DFT results

B2GP-PLYP-D3(BJ)//ωB97X-D3(BJ) run on gas-phase negative ion formation via e⁻ + RhHF2 → RhF2 + H⁻ (remark: not checked against measurements) finished: 0 K thermochemical threshold energy = 1.47 eV
CCSD(T)//ωB97X-D3(BJ) run on gas-phase ion-pair formation e⁻ + VO(OMe)2 → VO(OMe)⁻ + OCH3⁺ (rearranged) + e⁻ (remark: not checked against measurements; some of this molecule's thresholds have a large triples correction) finished: 0 K thermochemical threshold energy = 10.47 eV